r²SCAN predicts that the (001) surface plane of ordered Cd0.5Zn0.5Br2 in I4_1cd, no. 110 has a γ_surf of 0.15 J/m².
r²SCAN predicts that GaBe2NiFe2 in P4/mmm, no. 123 has a net magnetization of 0.00 Bohr magnetons per atom.
HSE gives Li2AgIn2AlTe6 in I-42d a calculated smallest direct gap of 2.07 eV.
r²SCAN gives RuFeSi3 in P2_1/c, no. 14 a calculated energy gap of 0.66 eV.
r²SCAN+rVV10 gives Cs2AgVSe4 in Fddd a V/N of 33.1 A^3/atom.
r²SCAN predicts that TaLaLiKO5 in P4/nmm, no. 129 has a shear modulus of 29 GPa and a modulus of elasticity in tension of 77 GPa.
a learned potential, harmonic, on a structure that the potential relaxed and DFT didn't gives NbH in R-3m, no. 166 a lowest Γ-point optical phonon frequency from a machine-learned potential (negative if imaginary) of 138 cm-1, an ω_max(Γ) (MLIP, no LO-TO splitting) of 1331 cm-1, a MLIP-predicted frequency of the softest cell-doubling mode (negative for an unstable mode) of 61 cm-1, a most negative phonon frequency (MLIP, 0 if no imaginary modes) of 0 cm-1, a highest phonon frequency from a machine-learned interatomic potential of 1352 cm-1 and an average vibrational frequency calculated with a machine-learned force field of 719 cm-1.
HSE gives Mg2Sr4B3C9O15N9 in R3, no. 146 a calculated energy gap of 5.91 eV.
r²SCAN+rVV10 gives Cu3ThLaBaSb4 in P1, no. 1 a calculated density of 8.06 g/cm^3, a signed distance to the hull of all other phases (positive above) of 29 meV per atom and a cohesive energy of 4.46 eV/atom.
HSE gives pyrite-type MgTe2 a formation energy from the elements of -0.72 eV/atom.
r²SCAN+U predicts that VGa2Cu3O6 in P6_3/mcm, no. 193 has a maximum local moment m_max of 1.56 μB, a μ_0M_s of 0.00 T and a min(E_non-FM) − EFM of -4 meV per magnetic atom.
r²SCAN+U gives ThCu6O8 in Fm-3m, no. 225 a bulk modulus of 135 GPa.